Relaxed structures from a DFT study of Ge at the coincidence interface of Ir(111) with Ti-terminated TiN(111)

They can include metastable forms and reference structures, such as a clean host or a free molecule. Learned potentials proposed many of the starting structures, and made any amorphous part.

A periodic cell (GeIr95N39Ti52), relaxed in r2SCAN with the first 42 atoms held:
187
Lattice="10.8748 0 0 -5.4374 9.4178 0 5.4374 -3.1393 22.7769" pbc="T T T"
N 8.325 -2.415 18.509
N 11.258 -1.698 18.538
N 14.237 -1.001 18.509
N 6.295 -0.256 18.518
N 9.211 0.513 18.538
N 12.149 1.181 18.538
N 10.056 3.412 18.509
N 2.066 4.091 18.518
N 7.945 5.579 18.518
N -0.002 6.277 18.484
N 4.222 1.892 18.575
N 7.121 2.71 18.575
N 4.963 4.812 18.575
Ti 12.946 -2.128 19.702
Ti 5.066 -1.48 19.694
Ti 7.995 -0.733 19.702
Ti 10.873 -0.001 19.678
Ti 2.955 0.66 19.691
Ti 5.984 1.402 19.691
Ti 8.822 2.229 19.691
Ti 11.678 2.857 19.702
Ti 3.658 3.531 19.691
Ti 6.664 4.481 19.691
Ti 9.62 5.127 19.694
Ti 1.621 5.767 19.694
Ti 4.53 6.526 19.691
Ir 9.544 -0.803 21.832
Ir 12.232 -0.751 21.832
Ir 10.843 1.551 21.832
Ir -0.002 6.277 21.841
Ir 4.015 -0.765 21.875
Ir 6.721 -0.771 21.879
Ir 8.104 1.493 21.891
Ir 2.676 1.65 21.891
Ir 9.526 3.86 21.875
Ir 1.407 3.979 21.879
Ir 8.178 6.206 21.879
Ir 2.766 6.319 21.875
Ir 5.526 6.272 21.891
Ir 5.365 1.597 22.014
Ir 6.806 3.848 22.014
Ir 4.136 3.97 22.014
Ir -0.02 1.558 1.382
Ir 2.702 1.571 1.365
Ir 5.457 1.573 1.364
Ir 8.155 1.556 1.371
Ir -1.406 3.931 1.409
Ir 1.32 3.9 1.398
Ir 4.063 3.903 1.367
Ir 6.778 3.946 1.365
Ir 2.738 6.243 1.405
Ir -2.727 6.326 1.398
Ir -0.002 6.279 1.44
Ir 5.441 6.293 1.367
Ir 1.397 8.613 1.397
Ir 4.095 8.62 1.379
Ir -4.081 8.659 1.376
Ir -1.341 8.671 1.406
Ir 1.343 0.801 3.579
Ir 4.079 0.802 3.598
Ir 6.804 0.791 3.585
Ir 9.508 0.781 3.588
Ir -0.024 3.133 3.598
Ir 2.713 3.139 3.596
Ir 5.433 3.14 3.594
Ir 8.133 3.138 3.6
Ir -1.377 5.49 3.6
Ir 1.358 5.486 3.61
Ir 4.086 5.485 3.596
Ir 6.79 5.5 3.595
Ir 2.729 7.841 3.598
Ir -2.721 7.873 3.593
Ir 0.002 7.863 3.607
Ir 5.441 7.851 3.59
Ir 2.708 0.008 5.801
Ir 5.443 0.006 5.824
Ir 8.163 0.014 5.804
Ir 10.871 0.009 5.809
Ir 1.348 2.342 5.808
Ir 4.075 2.344 5.826
Ir 6.794 2.362 5.818
Ir 9.504 2.361 5.817
Ir -0.019 4.705 5.792
Ir 2.711 4.691 5.813
Ir 5.424 4.712 5.822
Ir 8.136 4.727 5.806
Ir -1.369 7.072 5.789
Ir 1.364 7.067 5.799
Ir 4.075 7.068 5.814
Ir 6.782 7.082 5.811
Ir 6.879 -0.774 7.998
Ir 9.526 -0.796 8.044
Ir 12.213 -0.758 8.039
Ge 4.099 -0.734 7.997
Ir 2.719 1.587 8.049
Ir 5.46 1.603 8.033
Ir 8.142 1.59 8.043
Ir 10.851 1.576 8.043
Ir 1.328 3.9 8.005
Ir 4.072 3.902 8.037
Ir 6.773 3.947 8.034
Ir 9.468 3.958 8.009
Ir 2.716 6.241 8.009
Ir 0.003 6.261 7.957
Ir 5.424 6.275 8.045
Ir 8.117 6.311 7.999
Ir 0.029 7.865 10.116
Ir 1.293 5.476 10.179
Ir -1.378 5.604 10.177
Ir 6.839 0.776 10.312
Ir 9.51 0.767 10.349
Ir 2.658 3.131 10.317
Ir -0.091 3.164 10.293
Ir 8.127 3.225 10.302
Ir 4.02 5.459 10.299
Ir 6.775 5.575 10.322
Ir 2.744 7.781 10.296
Ir -2.671 7.947 10.309
Ir 1.333 0.816 10.359
Ir 4.143 0.804 10.384
Ir 5.434 3.163 10.359
Ir 5.455 7.881 10.366
Ti 4.882 -1.405 12.473
Ti 7.924 -0.668 12.498
Ti 10.873 -0.009 12.511
Ti 2.876 0.718 12.51
Ti 5.81 1.476 12.502
Ti 8.8 2.124 12.481
Ti 0.903 2.881 12.498
Ti 3.816 3.645 12.495
Ti 6.693 4.285 12.497
Ti 9.646 4.93 12.49
Ti 1.784 5.865 12.497
Ti 4.637 6.548 12.488
Ti 7.489 7.184 12.481
N 9.598 -1.19 13.649
N 10.486 1.692 13.649
N 0.473 4.597 13.611
N -1.686 6.702 13.608
N 1.213 7.516 13.595
N 12.53 -0.523 13.653
N 4.579 0.247 13.673
N 7.51 0.994 13.678
N 2.549 2.409 13.679
N 5.437 3.135 13.707
N 8.366 3.833 13.668
N 3.373 5.32 13.672
N 6.26 6.002 13.68
Ti 6.261 -0.241 14.843
Ti 2.104 4.105 14.848
Ti 7.944 5.536 14.845
Ti 0 6.276 14.803
Ti 11.278 -1.701 14.869
Ti 3.332 -0.989 14.853
Ti 9.201 0.497 14.868
Ti 12.139 1.196 14.877
Ti 4.188 1.921 14.869
Ti 7.114 2.663 14.863
Ti 10.053 3.372 14.853
Ti 5.011 4.822 14.864
Ti 2.928 7.016 14.856
N 12.957 -2.19 16.088
N 5.015 -1.458 16.073
N 7.939 -0.715 16.086
N 10.872 -0.004 16.094
N 2.933 0.705 16.101
N 5.859 1.448 16.113
N 8.791 2.182 16.1
N 11.725 2.894 16.088
N 3.766 3.614 16.114
N 6.688 4.344 16.113
N 9.624 5.068 16.073
N 1.669 5.798 16.074
N 4.585 6.517 16.101
Ti 6.684 -1.929 17.324
Ti 9.605 -1.201 17.317
Ti 12.546 -0.502 17.318
Ti 4.609 0.229 17.341
Ti 7.542 0.973 17.331
Ti 10.469 1.694 17.316
Ti 2.51 2.395 17.334
Ti 8.367 3.875 17.342
Ti 0.426 4.587 17.324
Ti 3.333 5.306 17.341
Ti 6.256 6.041 17.331
Ti 9.198 6.749 17.326
Ti 5.437 3.138 17.379

A periodic cell (GeIr95N39Ti52), relaxed in r2SCAN with the first 42 atoms held:
187
Lattice="10.8748 0 0 -5.4374 9.4178 0 5.4374 -3.1393 22.7769" pbc="T T T"
N 8.325 -2.415 18.509
N 11.258 -1.698 18.538
N 14.237 -1.001 18.509
N 6.295 -0.256 18.518
N 9.211 0.513 18.538
N 12.149 1.181 18.538
N 10.056 3.412 18.509
N 2.066 4.091 18.518
N 7.945 5.579 18.518
N -0.002 6.277 18.484
N 4.222 1.892 18.575
N 7.121 2.71 18.575
N 4.963 4.812 18.575
Ti 12.946 -2.128 19.702
Ti 5.066 -1.48 19.694
Ti 7.995 -0.733 19.702
Ti 10.873 -0.001 19.678
Ti 2.955 0.66 19.691
Ti 5.984 1.402 19.691
Ti 8.822 2.229 19.691
Ti 11.678 2.857 19.702
Ti 3.658 3.531 19.691
Ti 6.664 4.481 19.691
Ti 9.62 5.127 19.694
Ti 1.621 5.767 19.694
Ti 4.53 6.526 19.691
Ir 9.544 -0.803 21.832
Ir 12.232 -0.751 21.832
Ir 10.843 1.551 21.832
Ir -0.002 6.277 21.841
Ir 4.015 -0.765 21.875
Ir 6.721 -0.771 21.879
Ir 8.104 1.493 21.891
Ir 2.676 1.65 21.891
Ir 9.526 3.86 21.875
Ir 1.407 3.979 21.879
Ir 8.178 6.206 21.879
Ir 2.766 6.319 21.875
Ir 5.526 6.272 21.891
Ir 5.365 1.597 22.014
Ir 6.806 3.848 22.014
Ir 4.136 3.97 22.014
Ir -0.027 1.557 1.377
Ir 2.701 1.568 1.365
Ir 5.458 1.569 1.366
Ir 8.16 1.555 1.367
Ir -1.407 3.921 1.404
Ir 1.316 3.895 1.4
Ir 4.063 3.899 1.364
Ir 6.779 3.94 1.365
Ir 2.736 6.239 1.403
Ir -2.721 6.32 1.405
Ir -0.002 6.278 1.441
Ir 5.437 6.288 1.374
Ir 1.397 8.612 1.399
Ir 4.093 8.62 1.379
Ir -4.082 8.662 1.382
Ir -1.34 8.669 1.404
Ir 1.351 0.785 3.582
Ir 4.077 0.801 3.598
Ir 6.797 0.781 3.595
Ir 9.507 0.777 3.592
Ir -0.023 3.133 3.6
Ir 2.709 3.137 3.593
Ir 5.432 3.137 3.594
Ir 8.137 3.132 3.6
Ir -1.385 5.501 3.599
Ir 1.358 5.478 3.606
Ir 4.096 5.484 3.584
Ir 6.791 5.495 3.595
Ir 2.73 7.833 3.599
Ir -2.723 7.872 3.597
Ir 0.004 7.854 3.609
Ir 5.442 7.85 3.592
Ir 2.713 0.005 5.812
Ir 5.45 0.005 5.811
Ir 8.17 0.003 5.815
Ir 10.874 0.003 5.816
Ir 1.352 2.343 5.809
Ir 4.075 2.348 5.822
Ir 6.796 2.361 5.822
Ir 9.511 2.358 5.819
Ir -0.015 4.702 5.802
Ir 2.72 4.695 5.798
Ir 5.424 4.71 5.811
Ir 8.136 4.72 5.808
Ir -1.372 7.068 5.794
Ir 1.365 7.055 5.8
Ir 4.077 7.055 5.805
Ir 6.78 7.075 5.816
Ir 4.111 -0.768 8.013
Ir 6.832 -0.794 8.01
Ir 9.522 -0.816 8.044
Ir 12.239 -0.758 8.044
Ir 2.746 1.548 8.047
Ir 5.449 1.575 8.035
Ir 8.144 1.577 8.045
Ge 1.334 3.839 7.989
Ir 4.092 3.894 8.029
Ir 6.766 3.933 8.033
Ir 9.444 3.937 8.017
Ir 2.728 6.243 7.994
Ir -0.035 6.302 7.958
Ir 5.422 6.258 8.038
Ir 8.128 6.31 8.005
Ir 10.84 1.563 8.051
Ir 1.284 5.369 10.112
Ir -1.377 5.54 10.18
Ir 0.067 7.796 10.186
Ir 4.15 0.748 10.316
Ir 6.842 0.748 10.301
Ir 8.102 3.189 10.308
Ir 3.996 5.42 10.3
Ir 6.767 5.544 10.309
Ir 2.739 7.748 10.3
Ir -2.677 7.908 10.29
Ir 5.454 7.858 10.345
Ir 9.492 0.723 10.362
Ir 1.316 0.798 10.359
Ir -0.147 3.113 10.375
Ir 2.668 3.085 10.365
Ir 5.42 3.128 10.36
Ti 4.892 -1.407 12.499
Ti 7.92 -0.666 12.495
Ti 10.873 -0.005 12.51
Ti 2.88 0.732 12.488
Ti 5.808 1.474 12.496
Ti 8.808 2.127 12.485
Ti 0.903 2.893 12.512
Ti 3.814 3.638 12.5
Ti 6.69 4.284 12.497
Ti 9.643 4.944 12.511
Ti 1.782 5.886 12.453
Ti 4.635 6.548 12.476
Ti 7.487 7.183 12.494
N 9.598 -1.19 13.644
N 12.536 -0.517 13.648
N 0.473 4.606 13.61
N -1.687 6.707 13.613
N 1.216 7.517 13.605
N 4.578 0.254 13.672
N 7.512 0.996 13.675
N 10.488 1.692 13.654
N 2.548 2.408 13.686
N 5.439 3.136 13.707
N 8.366 3.836 13.67
N 3.36 5.323 13.659
N 6.254 6 13.677
Ti 6.265 -0.233 14.845
Ti 2.102 4.113 14.845
Ti 7.942 5.539 14.847
Ti 0.005 6.276 14.807
Ti 2.924 7.016 14.846
Ti 11.276 -1.701 14.867
Ti 3.331 -0.982 14.854
Ti 9.201 0.494 14.873
Ti 12.142 1.191 14.878
Ti 4.191 1.924 14.867
Ti 7.116 2.663 14.862
Ti 10.053 3.371 14.86
Ti 5.009 4.828 14.861
N 12.955 -2.187 16.088
N 5.016 -1.455 16.074
N 7.939 -0.716 16.086
N 10.873 -0.004 16.094
N 2.934 0.708 16.101
N 5.86 1.45 16.113
N 8.791 2.183 16.1
N 11.726 2.896 16.089
N 3.765 3.617 16.113
N 6.685 4.345 16.112
N 9.624 5.069 16.075
N 1.67 5.799 16.072
N 4.583 6.518 16.098
Ti 6.685 -1.928 17.323
Ti 9.606 -1.201 17.314
Ti 12.545 -0.502 17.317
Ti 4.609 0.229 17.342
Ti 7.541 0.976 17.333
Ti 10.469 1.696 17.317
Ti 2.509 2.396 17.333
Ti 8.366 3.875 17.343
Ti 0.425 4.587 17.325
Ti 3.332 5.305 17.339
Ti 6.257 6.042 17.331
Ti 9.198 6.749 17.327
Ti 5.437 3.138 17.378

A periodic cell (GeIr95N39Ti52), relaxed in r2SCAN with the first 42 atoms held:
187
Lattice="10.8748 0 0 -5.4374 9.4178 0 5.4374 -3.1393 22.7769" pbc="T T T"
N 8.325 -2.415 18.509
N 11.258 -1.698 18.538
N 14.237 -1.001 18.509
N 6.295 -0.256 18.518
N 9.211 0.513 18.538
N 12.149 1.181 18.538
N 10.056 3.412 18.509
N 2.066 4.091 18.518
N 7.945 5.579 18.518
N -0.002 6.277 18.484
N 4.222 1.892 18.575
N 7.121 2.71 18.575
N 4.963 4.812 18.575
Ti 12.946 -2.128 19.702
Ti 5.066 -1.48 19.694
Ti 7.995 -0.733 19.702
Ti 10.873 -0.001 19.678
Ti 2.955 0.66 19.691
Ti 5.984 1.402 19.691
Ti 8.822 2.229 19.691
Ti 11.678 2.857 19.702
Ti 3.658 3.531 19.691
Ti 6.664 4.481 19.691
Ti 9.62 5.127 19.694
Ti 1.621 5.767 19.694
Ti 4.53 6.526 19.691
Ir 9.544 -0.803 21.832
Ir 12.232 -0.751 21.832
Ir 10.843 1.551 21.832
Ir -0.002 6.277 21.841
Ir 4.015 -0.765 21.875
Ir 6.721 -0.771 21.879
Ir 8.104 1.493 21.891
Ir 2.676 1.65 21.891
Ir 9.526 3.86 21.875
Ir 1.407 3.979 21.879
Ir 8.178 6.206 21.879
Ir 2.766 6.319 21.875
Ir 5.526 6.272 21.891
Ir 5.365 1.597 22.014
Ir 6.806 3.848 22.014
Ir 4.136 3.97 22.014
Ir -0.025 1.566 1.383
Ir 2.703 1.572 1.366
Ir 5.458 1.572 1.367
Ir 8.158 1.559 1.366
Ir -1.408 3.926 1.404
Ir 1.319 3.9 1.398
Ir 4.065 3.903 1.367
Ir 6.78 3.945 1.366
Ir 2.739 6.241 1.404
Ir -2.725 6.325 1.399
Ir -0.003 6.28 1.444
Ir 5.442 6.29 1.368
Ir 1.396 8.614 1.399
Ir 4.091 8.619 1.384
Ir -4.076 8.656 1.383
Ir -1.34 8.673 1.403
Ir 1.351 0.796 3.588
Ir 4.079 0.802 3.6
Ir 6.797 0.785 3.597
Ir 9.507 0.779 3.59
Ir -0.024 3.126 3.592
Ir 2.711 3.141 3.596
Ir 5.434 3.142 3.591
Ir 8.138 3.138 3.6
Ir -1.373 5.501 3.61
Ir 1.357 5.485 3.609
Ir 4.085 5.486 3.599
Ir 6.794 5.5 3.596
Ir 2.74 7.84 3.591
Ir -2.727 7.878 3.591
Ir 0.004 7.858 3.609
Ir 5.443 7.85 3.59
Ir 2.715 0.003 5.811
Ir 5.451 0.011 5.811
Ir 8.168 0.006 5.808
Ir 10.871 0.005 5.818
Ir 1.349 2.345 5.809
Ir 4.078 2.35 5.823
Ir 6.798 2.367 5.822
Ir 9.512 2.362 5.811
Ir -0.01 4.7 5.805
Ir 2.714 4.693 5.812
Ir 5.425 4.714 5.822
Ir 8.137 4.726 5.812
Ir -1.372 7.08 5.806
Ir 1.369 7.069 5.805
Ir 4.073 7.068 5.81
Ir 6.784 7.08 5.809
Ge -0.011 6.287 7.921
Ir 9.524 -0.801 8.042
Ir 12.244 -0.757 8.043
Ir 4.096 -0.731 8.008
Ir 6.849 -0.745 8.002
Ir 2.731 1.572 8.046
Ir 5.458 1.585 8.037
Ir 8.148 1.593 8.045
Ir 10.845 1.578 8.043
Ir 1.355 3.866 8.003
Ir 4.071 3.904 8.037
Ir 6.773 3.946 8.037
Ir 9.461 3.929 8.008
Ir 2.743 6.243 8.003
Ir 5.419 6.272 8.044
Ir 8.094 6.315 8.004
Ir 1.281 5.477 10.147
Ir -1.361 5.575 10.166
Ir 0.052 7.815 10.153
Ir 4.143 0.784 10.319
Ir 6.852 0.778 10.326
Ir 9.51 0.76 10.346
Ir 2.67 3.106 10.328
Ir 5.434 3.147 10.348
Ir -0.086 3.168 10.294
Ir 8.124 3.213 10.317
Ir 4.023 5.446 10.315
Ir 6.769 5.558 10.329
Ir 2.732 7.775 10.288
Ir -2.666 7.916 10.295
Ir 5.46 7.873 10.349
Ir 1.326 0.809 10.352
Ti 4.893 -1.405 12.477
Ti 7.921 -0.669 12.498
Ti 10.873 -0.008 12.507
Ti 2.877 0.728 12.488
Ti 5.804 1.474 12.5
Ti 8.795 2.12 12.486
Ti 0.899 2.88 12.499
Ti 3.814 3.641 12.5
Ti 6.689 4.284 12.501
Ti 9.636 4.928 12.477
Ti 1.785 5.864 12.473
Ti 4.638 6.549 12.487
Ti 7.488 7.186 12.497
N 9.597 -1.189 13.646
N 12.534 -0.519 13.648
N 10.485 1.69 13.647
N 0.467 4.596 13.601
N -1.686 6.706 13.603
N 1.218 7.511 13.598
N 4.577 0.247 13.669
N 7.508 0.993 13.68
N 2.545 2.409 13.68
N 5.436 3.134 13.709
N 8.363 3.833 13.67
N 3.369 5.319 13.67
N 6.255 6 13.682
Ti 6.261 -0.241 14.842
Ti 2.1 4.107 14.845
Ti 7.946 5.538 14.845
Ti 0 6.273 14.794
Ti 11.276 -1.701 14.871
Ti 3.331 -0.981 14.854
Ti 9.201 0.495 14.869
Ti 12.139 1.193 14.87
Ti 4.187 1.921 14.865
Ti 7.111 2.661 14.863
Ti 10.051 3.371 14.853
Ti 5.01 4.824 14.864
Ti 2.924 7.015 14.851
N 12.957 -2.189 16.087
N 5.015 -1.459 16.071
N 7.938 -0.716 16.086
N 10.873 -0.004 16.093
N 2.933 0.707 16.1
N 5.857 1.448 16.113
N 8.791 2.182 16.1
N 11.724 2.894 16.086
N 3.764 3.614 16.113
N 6.686 4.344 16.113
N 9.625 5.068 16.072
N 1.668 5.797 16.071
N 4.583 6.518 16.1
Ti 6.684 -1.93 17.324
Ti 9.605 -1.201 17.316
Ti 12.545 -0.502 17.317
Ti 4.609 0.23 17.341
Ti 7.541 0.975 17.331
Ti 10.469 1.694 17.316
Ti 2.509 2.394 17.331
Ti 8.365 3.874 17.342
Ti 0.425 4.588 17.324
Ti 3.333 5.305 17.341
Ti 6.257 6.042 17.331
Ti 9.199 6.748 17.325
Ti 5.436 3.138 17.379

A periodic cell (GeIr95N39Ti52), relaxed in r2SCAN with the first 42 atoms held:
187
Lattice="10.8748 0 0 -5.4374 9.4178 0 5.4374 -3.1393 22.7769" pbc="T T T"
N 8.325 -2.415 18.509
N 11.258 -1.698 18.538
N 14.237 -1.001 18.509
N 6.295 -0.256 18.518
N 9.211 0.513 18.538
N 12.149 1.181 18.538
N 10.056 3.412 18.509
N 2.066 4.091 18.518
N 7.945 5.579 18.518
N -0.002 6.277 18.484
N 4.222 1.892 18.575
N 7.121 2.71 18.575
N 4.963 4.812 18.575
Ti 12.946 -2.128 19.702
Ti 5.066 -1.48 19.694
Ti 7.995 -0.733 19.702
Ti 10.873 -0.001 19.678
Ti 2.955 0.66 19.691
Ti 5.984 1.402 19.691
Ti 8.822 2.229 19.691
Ti 11.678 2.857 19.702
Ti 3.658 3.531 19.691
Ti 6.664 4.481 19.691
Ti 9.62 5.127 19.694
Ti 1.621 5.767 19.694
Ti 4.53 6.526 19.691
Ir 9.544 -0.803 21.832
Ir 12.232 -0.751 21.832
Ir 10.843 1.551 21.832
Ir -0.002 6.277 21.841
Ir 4.015 -0.765 21.875
Ir 6.721 -0.771 21.879
Ir 8.104 1.493 21.891
Ir 2.676 1.65 21.891
Ir 9.526 3.86 21.875
Ir 1.407 3.979 21.879
Ir 8.178 6.206 21.879
Ir 2.766 6.319 21.875
Ir 5.526 6.272 21.891
Ir 5.365 1.597 22.014
Ir 6.806 3.848 22.014
Ir 4.136 3.97 22.014
Ir -0.028 1.564 1.378
Ir 2.698 1.574 1.366
Ir 5.456 1.575 1.364
Ir 8.158 1.562 1.365
Ir -1.409 3.928 1.404
Ir 1.316 3.903 1.399
Ir 4.061 3.906 1.367
Ir 6.777 3.949 1.365
Ir 2.736 6.247 1.406
Ir -2.728 6.33 1.405
Ir -0.006 6.283 1.442
Ir 5.439 6.296 1.369
Ir 1.394 8.617 1.398
Ir 4.092 8.625 1.378
Ir -4.084 8.663 1.379
Ir -1.345 8.674 1.403
Ir 1.345 0.804 3.588
Ir 4.075 0.811 3.593
Ir 6.794 0.792 3.594
Ir 9.502 0.786 3.59
Ir -0.027 3.139 3.598
Ir 2.708 3.145 3.597
Ir 5.43 3.147 3.589
Ir 8.133 3.142 3.595
Ir -1.378 5.506 3.608
Ir 1.357 5.49 3.607
Ir 4.079 5.491 3.596
Ir 6.784 5.504 3.597
Ir 2.727 7.845 3.598
Ir -2.726 7.881 3.602
Ir 0.002 7.866 3.606
Ir 5.435 7.858 3.588
Ir 2.71 0.014 5.801
Ir 5.447 0.022 5.809
Ir 8.164 0.017 5.811
Ir 10.866 0.015 5.818
Ir 1.347 2.355 5.816
Ir 4.073 2.36 5.819
Ir 6.792 2.375 5.815
Ir 9.504 2.37 5.815
Ir -0.024 4.718 5.792
Ir 2.705 4.698 5.812
Ir 5.426 4.724 5.808
Ir 8.131 4.736 5.803
Ir -1.376 7.091 5.796
Ir 1.36 7.072 5.801
Ir 4.067 7.071 5.816
Ir 6.774 7.088 5.806
Ir 6.83 -0.769 8.003
Ir 9.521 -0.794 8.05
Ir 4.1 -0.739 8.004
Ir 12.236 -0.747 8.031
Ir 2.724 1.579 8.032
Ir 5.454 1.595 8.03
Ir 8.143 1.597 8.041
Ir 10.84 1.589 8.047
Ir 1.312 3.914 8.023
Ir 4.09 3.923 8.021
Ir 6.77 3.957 8.022
Ir 9.463 3.967 8.003
Ir 2.702 6.241 8.017
Ir -0.027 6.301 7.96
Ir 5.416 6.28 8.033
Ir 8.115 6.332 8.003
Ge 2.634 3.116 10.145
Ir 1.25 5.497 10.197
Ir -1.398 5.592 10.175
Ir 0.044 7.855 10.176
Ir 4.163 0.794 10.331
Ir 6.858 0.784 10.312
Ir 5.477 3.146 10.344
Ir -0.157 3.159 10.303
Ir 8.113 3.238 10.319
Ir 3.983 5.428 10.32
Ir 6.751 5.569 10.311
Ir 2.74 7.774 10.292
Ir -2.686 7.966 10.295
Ir 1.321 0.831 10.367
Ir 9.51 0.761 10.36
Ir 5.46 7.892 10.362
Ti 4.904 -1.433 12.51
Ti 7.923 -0.668 12.498
Ti 10.868 -0.012 12.522
Ti 2.874 0.674 12.5
Ti 5.806 1.464 12.499
Ti 8.794 2.118 12.487
Ti 0.895 2.875 12.485
Ti 3.826 3.641 12.495
Ti 6.701 4.282 12.499
Ti 9.657 4.93 12.495
Ti 1.79 5.866 12.513
Ti 4.644 6.545 12.488
Ti 7.499 7.166 12.489
N 10.489 1.697 13.647
N 2.557 2.395 13.642
N 0.477 4.59 13.617
N -1.681 6.693 13.619
N 1.224 7.51 13.617
N 9.598 -1.195 13.651
N 12.532 -0.537 13.654
N 4.582 0.234 13.674
N 7.509 0.991 13.682
N 5.433 3.132 13.694
N 8.371 3.83 13.669
N 3.383 5.312 13.673
N 6.259 5.995 13.68
Ti 6.268 -0.241 14.847
Ti 2.109 4.091 14.838
Ti 7.948 5.531 14.847
Ti 0.004 6.265 14.818
Ti 11.281 -1.705 14.872
Ti 3.332 -0.993 14.863
Ti 9.2 0.493 14.873
Ti 12.15 1.197 14.859
Ti 4.185 1.915 14.858
Ti 7.113 2.659 14.864
Ti 10.055 3.366 14.856
Ti 5.013 4.817 14.864
Ti 2.933 7.01 14.856
N 12.957 -2.194 16.09
N 5.017 -1.462 16.077
N 7.942 -0.718 16.089
N 10.876 -0.004 16.091
N 2.933 0.705 16.097
N 5.857 1.448 16.111
N 8.79 2.181 16.099
N 11.729 2.89 16.085
N 3.766 3.609 16.108
N 6.687 4.341 16.114
N 9.626 5.063 16.077
N 1.674 5.79 16.075
N 4.588 6.514 16.101
Ti 6.685 -1.929 17.327
Ti 9.605 -1.203 17.32
Ti 12.545 -0.503 17.318
Ti 4.61 0.227 17.342
Ti 7.543 0.974 17.332
Ti 10.472 1.692 17.315
Ti 2.51 2.392 17.331
Ti 8.367 3.874 17.342
Ti 0.428 4.584 17.326
Ti 3.332 5.304 17.341
Ti 6.258 6.04 17.332
Ti 9.198 6.747 17.329
Ti 5.436 3.135 17.378
